First-principles data

crystal; symmetry; functional; elastic stiffness C11 [GPa]; elastic stiffness C12 [GPa]; elastic stiffness C13 [GPa]; elastic stiffness C22 [GPa]; elastic stiffness C23 [GPa]; elastic stiffness C33 [GPa]
barium phosphide (Ba5P4); Pnma; r2SCAN+rVV10; 74.8; 18.9; 21.5; 65.7; 20.2; 71.5